- VMgLiO4 (I212121, orthorhombic): r2SCAN, of the electrons alone, at long wavelengths refractive index 1.754, birefringence 0.040
- ScVPt (F-43m): PBE energy of formation -0.3 eV/atom
- Ga2ZnGeO6 (R3, rhombohedral): r²SCAN density 6.42 g/cm³, energy above competing phases 59 meV/atom, cohesive energy 4.70 eV/atom
- Ca3Li4Si2N6 (C2/m, monoclinic): r²SCAN energy of formation -1.2 eV/atom